Calculated properties

## ordered In0.8Ga0.2As in I-4
r²SCAN results
remark: doubtful: the gap is so narrow that the bands may be inverted
electron effective mass m*: 0.01 mₑ

## BaMgBiH in P4/nmm
r²SCAN results
electron effective mass m*: 0.34 mₑ

## HgI2 in I41/amd, sheet, 1 layer
LDA results
electron effective mass m*: 0.42 mₑ

## ordered Cs0.5Rb0.5VN2 in F-43m
r²SCAN results
electron effective mass m*: 0.26 mₑ

## Ga2AlN2P in Imm2
r2SCAN+SOC results
electron effective mass m*: 0.18 mₑ

## Na2ZrCl6 in R-3, atomically thin sheet, 4 ML
HSE06+D3(BJ) results
remark: doubtful
electron effective mass m*: 2.43 mₑ

## Zn3Se2Te in I-4m2
GGA-PBEsol results
electron effective mass m*: 0.09 mₑ

## Ag2SiSTe2 in Cmc21
GGA-PBEsol results
electron effective mass m*: 0.11 mₑ

## ordered AgAlTe0.5Se1.5 in Fmm2
GGA-PBEsol results
electron effective mass m*: 0.10 mₑ

## ordered ZrIBr0.75Cl0.25 in P1
r2SCAN+D3(BJ) results
remark: doubtful
electron effective mass m*: 0.88 mₑ

## ordered PbIn0.5Ga1.5O4 in R-3m
r²SCAN results
electron effective mass m*: 0.87 mₑ

## Ca2Hf3O8 in C2/m
N12 results
electron effective mass m*: 1.03 mₑ

## Pb2GeBr6 in P-31m, atomically thin sheet, 1-layer-thick film
rVV10 results
electron effective mass m*: 0.31 mₑ

## CaBiSbO6 in P312
AM05 results
electron effective mass m*: 0.42 mₑ

## Sr4BiSbO in Cmcm
r²SCAN results
electron effective mass m*: 0.24 mₑ

## ReSeTe in P-1, atomically thin sheet, 2 ML
r2SCAN+D3(BJ) results
electron effective mass m*: 1.58 mₑ